First-principles data

When Co substituting for Ni in CuNiO2 (P63/mmc) (1 in 8) is calculated with HSE, the net spin moment of the cell is 7 μB and the largest spin moment on one atom is 1.454 μB. When a neutral Hf vacancy defect (Vac$_{\mathrm{Hf}}$) (site 1 of 2) in triclinic Hf$_{3}$Ta$_{2}$NbC$_{6}$ (hafnium tantalum niobium carbide) (P-1) (24-atom supercell) is calculated with GGA-PBEsol, the density of states within about 0.4 eV of the Fermi level is 0.232 states/eV per atom. When F on the O site (F$_{\mathrm{O}}$) (next to 1 Nb and 2 Ru) in tetragonal RuNbO$_{4}$ (ruthenium niobium oxide) (P-42$_{1}$m) (1 out of 16) is calculated with r²SCAN, the substitution energy is -0.20 eV. When a neutral Se vacancy (site 4 of 5) in Ga8Se5S3 (P3m1) (48-atom cell) is calculated with r2SCAN+D3(BJ), the mean outward shift of the defect site's first shell of neighbours is -0.352 Å and the largest shift of a host atom is 0.357 Å.